PBEsol predicts that CdN₂ in P6/mmm has a density of states within about 0.2 eV of the Fermi energy of 0.249 states/eV per atom and an average Fermi velocity of 3.782 10⁵ m/s.
HSE06 predicts that BaPb2SrO4 in Cmmm has an atomic volume of 18.3 Å³ per atom.
TASK predicts that ScInSe₂ in P6₃/mmc (remark: doubtful) has an effective mass of electrons of 0.41 mₑ.
r2SCAN gives ReGaSi in P4/nmm an atomic volume of 13.6 Å³ per atom.
PET-MAD-S 1.6 (machine-learned potential) gives Li₃H₂At in I4/mmm an atomic volume of 15.3 Å³ per atom.
WC predicts that VRh in Pm3̄m has a density of states within about 0.2 eV of the Fermi energy of 1.557 states/eV per atom, an average Fermi velocity of 2.867 10⁵ m/s, a spin polarisation near the Fermi level of 53.70 % and a max. atomic spin moment ms of 1.188 μB.
HSE06 predicts that HgPbS₂ in P4̄m2 (at 1.5 GPa) (remark: without LO-TO splitting) has a highest Γ-point phonon frequency of 266 cm^-1.
r2SCAN+rVV10 predicts that BaZnO₂ in Cmcm has an enthalpy of formation of -2.32 eV atom⁻¹.